Simulation summary

formula; space group; system; theory; remark; calculated band gap [eV]
In₄AsP₃; Cm; -; DFT (r2SCAN); -; 0.81
Cu2InScO4; P2/m; on the lattice of Cu2InAlO4; DFT (r2SCAN); -; 1.98
In₉Mo₂Nb; Fmmm; -; hybrid DFT (HSE06); -; 0.00
WTa₃As₄; C2; -; DFT (r2SCAN); -; 0.00
Cu₂GeSSe₂; Cmc2₁; -; GW (G0W0@r²SCAN); -; 0.49
La2Si; Cmcm; -; hybrid DFT (HSE06); -; 0.00
ScY4N5; I4/m; -; DFT-LDA; doubtful: the gap is so narrow that the bands may be crossed or inverted; 0.07
K₂CsPO₄; I4̄2m; at 5 GPa; DFT (PBEsol); -; 4.50
PbBrI; P2₁/m; -; hybrid DFT (HSE06); -; 3.19
Rb2AuH5; I4mm; -; hybrid DFT (HSE06); -; 2.54
CsBrF6; R-3m; on the lattice of CsClF6; PBEsol+D3(BJ); -; 3.39
TiCrSi₃C₅; P3m1; +0.5% biaxial strain in the (0001) plane; DFT (PBEsol); -; 0.00
CdMg₃Se₄; P4̄m2; -; SG4; -; 1.88
B2PAs; P-4m2; -; DFT (PBEsol); -; 0.92
K2RbSc3Te6; Cm; -; AK13; -; 1.66
TiHfN₂S; I4mm; -; hybrid DFT (HSE06); -; 1.72